Computed values

formula	case	theory	remark	result
an O vacancy with added 2 F near the interface of Al2O3 on Ge(001)	0.4 Å into the amorphous Al2O3 from interface 1, the upper (001) face of Ge against Al2O3	DFT (r2SCAN)	one site in one model; not checked against measurements	binding energy of 2 F relative to free atoms (positive = bound), in charge state 0 before and after 9.18 eV; energy gained on binding 2 isolated fluorine atoms, Fermi level at the VBM of Ge 9.18 eV; Eb(2 F), free-atom reference, positive if bound, EF = E_VBM + Eg/2 of Ge 9.18 eV; binding energy relative to 2 atomic F (positive if bound), EF = E_VBM + Eg of Ge 9.18 eV
O vacancy with 2 added F atoms near the amorphous SiO2/amorphous InGaZnO4 interface	0.3 Å deep in a-SiO2, measured from interface 1	hybrid DFT (HSE06)	one site in one model; a nearby site is lower; a lower state of another sort isn't counted; its depth differs with its charge; not checked against measurements	energy required to remove 2 F as free atoms, with EF at the mid-gap of amorphous InGaZnO4 6.84 eV; energy released on binding 2 free F atoms, for EF = E_CBM of amorphous InGaZnO4 9.47 eV
O vacancy with 2 added F atoms near the amorphous La2O3/amorphous SiO2 interface	0.5 Å deep in a-La2O3, measured from interface 1	HISS	one site in one model; a nearby site is lower; a lower state of another sort isn't counted; a lower structure may be missing; not checked against measurements	binding energy of 2 F relative to free atoms (positive = bound), with the Fermi level at the valence band maximum of amorphous La2O3 7.72 eV
O vacancy with 2 added F atoms near the amorphous Al2O3/amorphous SiO2 interface	1.7 Å deep in a-SiO2, measured from interface 1	HISS	one site in one model; includes a wider rearrangement of the stack; not checked against measurements	binding energy of 2 F relative to free atoms (positive = bound), in charge state +1 before and after 9.36 eV; binding energy of 2 F relative to free atoms (positive = bound), in charge state 0 before and after 11.01 eV; energy required to remove 2 F as free atoms, with EF at the mid-gap of amorphous Al2O3 10.77 eV; energy released on binding 2 free F atoms, for EF = E_CBM of amorphous Al2O3 11.01 eV
O vacancy with 2 added F atoms near the amorphous HfO2/amorphous In2O3 interface	2.0 Å deep in a-HfO2, measured from interface 1	HISS	one site in one model; a lower state of another sort isn't counted; a lower structure may be missing; its depth differs with its charge; not checked against measurements	energy required to remove 2 F as free atoms, with EF at the mid-gap of amorphous In2O3 6.55 eV; energy released on binding 2 free F atoms, for EF = E_CBM of amorphous In2O3 9.51 eV
O vacancy with 2 added F atoms near the amorphous HfO2/amorphous Al2O3 interface	0.1 Å deep in a-Al2O3, measured from interface 1	DFT (r2SCAN)	one site in one model; a nearby site is lower; a lower state of another sort isn't counted; includes a wider rearrangement of the stack; its depth differs with its charge; not checked against measurements	binding energy of 2 F relative to free atoms (positive = bound), in charge state +1 before and after 10.97 eV
(V_O + 2F) defect near the interface of amorphous SiO2 with a MoS2 monolayer	1.8 Å deep in a-SiO2, measured from interface 1	HSE06+D3(BJ)	one site in one model; includes a wider rearrangement of the stack; not checked against measurements	binding energy (positive if bound) relative to 2 free F atoms (Fermi level at the VBM of monolayer MoS2) 10.74 eV